KW₄O₁₂ (Im3̄m)
functional: DFT-r2SCAN
magnetic moment: 0.00 μB/atom

Li₆LaAs₃ (P6₃mc)
functional: DFT-r2SCAN
volume: 18.5 Å³/atom

AuZn (P31m)
functional: DFT-r2SCAN
density: 13.92 g/cm³
energy above competing phases: 7 meV/atom
cohesive energy: 2.67 eV/atom
states at Fermi level: 0.17 per eV per atom

Co₂GeSi (P2₁)
functional: DFT-r2SCAN
bulk modulus: 209 GPa

LaCu₅Si (Cm), nonmagnetic calculation
functional: DFT-r2SCAN
density: 7.36 g/cm³
cohesive energy: 4.27 eV/atom
states at Fermi level: 0.339 per eV per atom

Hf₂Ti₂Pd (I4/mmm)
functional: DFT-r2SCAN
largest atomic moment: 0.95 μB
magnetisation: 0.00 T
size of the spin polarisation at Fermi level: 0.00 %
lead of parallel spins over the best other order: -18 meV per magnetic atom

PdAl₂O₄ (palladium aluminate) (P2₁/c)
functional: DFT-r2SCAN
formation energy: -2.47 eV/atom

cubic lead zirconate
functional: DFT-r2SCAN
shear modulus: 85 GPa
Young's modulus: 219 GPa